NbAu2Co intermetallic (P4/mmm, no. 123), in the unit cell of NbIr2Co by LDA → density of states N(E) averaged over approximately E_F ± 0.2 eV 1.581 states/eV per atom, Fermi-surface average of v_F 2.072 10⁵ m/s, maximum site-projected spin moment 0.000 Bohr magnetons
LaPdCuCd (R3m) by WC → density of states N(E) averaged over approximately E_F ± 0.2 eV 0.574 states/eV per atom, Fermi-surface average of v_F 4.988 10⁵ m/s
Au2CuSn intermetallic (Fm-3m, no. 225) by LDA → density of states N(E) averaged over approximately E_F ± 0.2 eV 0.269 states/eV per atom, Fermi-surface average of v_F 8.874 10⁵ m/s
zincblende SnGe by rSCAN → density of states N(E) averaged over approximately E_F ± 0.2 eV 0.014 states/eV per atom
Ti2SnN (P63/mmc), +1% biaxial strain in the (0001) plane by r²SCAN → density of states N(E) averaged over approximately E_F ± 0.2 eV 0.708 states/eV per atom, strain energy 1.716 meV atom⁻¹, average in-plane stress (σ_xx + σ_yy)/2 (tensile > 0) 2.362 GPa
La4O3 (lanthanum oxide) (I4/mmm, no. 139) by optB88-vdW → density of states N(E) averaged over approximately E_F ± 0.2 eV 0.712 states/eV per atom
Ni2PdSn (Ama2), at 4 GPa by r2SCAN+SOC → density of states N(E) averaged over approximately E_F ± 0.2 eV 0.491 states/eV per atom
Ru3RhCo6 intermetallic (P3m1, no. 156) by GGA-PBEsol (remark: doubtful) → density of states N(E) averaged over approximately E_F ± 0.2 eV 1.006 states/eV per atom, spin polarisation in the vicinity of the Fermi level -14.21 %, maximum site-projected spin moment 1.680 Bohr magnetons
Rh3P2 (rhodium phosphide) (P-4m2, no. 115) by r2SCAN+rVV10 → density of states N(E) averaged over approximately E_F ± 0.2 eV 0.451 states/eV per atom
La2CrCu3P4 (lanthanum chromium copper phosphide) (P-4m2, no. 115) by r2SCAN+SOC → density of states N(E) averaged over approximately E_F ± 0.2 eV 0.287 states/eV per atom, maximum site-projected spin moment 3.703 Bohr magnetons, largest absolute orbital contribution to an atom's magnetic moment 0.011 Bohr magnetons
ZrNbW intermetallic (Imma, no. 74) by LAK → density of states N(E) averaged over approximately E_F ± 0.2 eV 1.075 states/eV per atom
Ag3Cu5 intermetallic (P2/m, no. 10), (001) plane strained biaxially by +3% by LDA (remark: doubtful: the k-mesh, or the interpolation on it, may be too coarse) → density of states N(E) averaged over approximately E_F ± 0.2 eV 0.301 states/eV per atom
LaCo2B2 (lanthanum cobalt boride) (I4/mmm, no. 139), in the unit cell of LaTi2B2 by LDA → density of states N(E) averaged over approximately E_F ± 0.2 eV 0.795 states/eV per atom
Sc3Ru2Ga (P4/mmm), +2% biaxial strain in the (001) plane by HSE06 → density of states N(E) averaged over approximately E_F ± 0.2 eV 0.355 states/eV per atom, strain energy 10.25 meV atom⁻¹, average in-plane stress (σ_xx + σ_yy)/2 (tensile > 0) 4.645 GPa
WC-type zirconium monotelluride by AM05 → density of states N(E) averaged over approximately E_F ± 0.2 eV 0.171 states/eV per atom, Fermi-surface average of v_F 2.765 10⁵ m/s
Ga2Sb2NP3 (P3m1, no. 156) by WC → density of states N(E) averaged over approximately E_F ± 0.2 eV 0.223 states/eV per atom
IrRh6In (P4/mmm), -1.5% uniaxial strain along [001] by GGA-PBEsol → density of states N(E) averaged over approximately E_F ± 0.2 eV 0.882 states/eV per atom, strain energy 2.716 meV atom⁻¹, uniaxial stress (tension positive) -4.013 GPa
NbNi2 intermetallic (I4/mmm, no. 139) by MS-PBEl → density of states N(E) averaged over approximately E_F ± 0.2 eV 0.506 states/eV per atom, Fermi-surface average of v_F 3.814 10⁵ m/s
MnS (manganese monosulfide) (Fm-3m, no. 225) by LDA (remark: not the ground state) → density of states N(E) averaged over approximately E_F ± 0.2 eV 0.699 states/eV per atom, Fermi-surface average of v_F 5.456 10⁵ m/s, spin polarisation in the vicinity of the Fermi level -25.88 %, maximum site-projected spin moment 3.749 Bohr magnetons [experiment: ordered moment 5 μB (α, for Mn, low temperature, neutron diffraction)]
Y2SiSe (R-3m) by GGA-PBEsol → density of states N(E) averaged over approximately E_F ± 0.2 eV 0.263 states/eV per atom, Fermi-surface average of v_F 4.645 10⁵ m/s, isotropic shear modulus μ (Hill approximation) 41.96 GPa, VRH Young's modulus 105.7 GPa, C11 119.2 GPa, C12 44.31 GPa
La2ZrSn2 (Immm) by r²SCAN → density of states N(E) averaged over approximately E_F ± 0.2 eV 0.861 states/eV per atom, isotropic shear modulus μ (Hill approximation) 36.67 GPa, VRH Young's modulus 92.44 GPa, ν_VRH 0.260, longitudinal wave velocity of the polycrystalline aggregate 4.145 km s⁻¹, transverse elastic wave velocity in the polycrystal 2.360 km s⁻¹
Ba4AsS3 (Pm-3m) by r²SCAN → density of states N(E) averaged over approximately E_F ± 0.2 eV 0.547 states/eV per atom
Ce2O2Cl5 (Cmmm) by PBEsol+D3(BJ)-ATM → density of states N(E) averaged over approximately E_F ± 0.2 eV 0.642 states/eV per atom
Pb2BeZnSe4 (lead beryllium zinc selenide) (Pmmm, no. 47) by WC → density of states N(E) averaged over approximately E_F ± 0.2 eV 0.273 states/eV per atom
YPd intermetallic (Pnma, no. 62) by BEEF-vdW → density of states N(E) averaged over approximately E_F ± 0.2 eV 0.672 states/eV per atom
La3Co2NiSn3 intermetallic (P-62m, no. 189) by GGA-PBEsol → density of states N(E) averaged over approximately E_F ± 0.2 eV 0.674 states/eV per atom, isotropic shear modulus μ (Hill approximation) 44.06 GPa, VRH Young's modulus 114.3 GPa, C11 140.4 GPa, C12 62.32 GPa, C13 73.35 GPa
Ru4CuGa5 intermetallic (P4/mmm, no. 123) by HSE06 → density of states N(E) averaged over approximately E_F ± 0.2 eV 0.332 states/eV per atom, isotropic shear modulus μ (Hill approximation) 91.91 GPa, VRH Young's modulus 237.3 GPa, C11 311.1 GPa, C12 136.0 GPa, C13 123.9 GPa
TiNb4 intermetallic (C2/m, no. 12), [100] axis strained by +1.6%, remaining dimensions unchanged by LDA → density of states N(E) averaged over approximately E_F ± 0.2 eV 1.501 states/eV per atom
ZrCo5 intermetallic (P6/mmm, no. 191) by HSEsol → density of states N(E) averaged over approximately E_F ± 0.2 eV 0.459 states/eV per atom, spin polarisation in the vicinity of the Fermi level -19.00 %, maximum site-projected spin moment 1.982 Bohr magnetons
Sc4FeZn intermetallic (P4/mmm, no. 123) by HSE06 (remark: doubtful: the average over energy may be far from the value at the Fermi level itself, and can even change the other way) → density of states N(E) averaged over approximately E_F ± 0.2 eV 0.253 states/eV per atom
W2NbS5Te (Cm, no. 8) by rev-vdW-DF2 → density of states N(E) averaged over approximately E_F ± 0.2 eV 0.394 states/eV per atom
MnTiSb2 (P-3m1) by GGA-PBEsol → density of states N(E) averaged over approximately E_F ± 0.2 eV 0.821 states/eV per atom, Fermi-surface average of v_F 2.987 10⁵ m/s, spin polarisation in the vicinity of the Fermi level 5.29 %, isotropic shear modulus μ (Hill approximation) 46.36 GPa, VRH Young's modulus 116.8 GPa, C11 115.3 GPa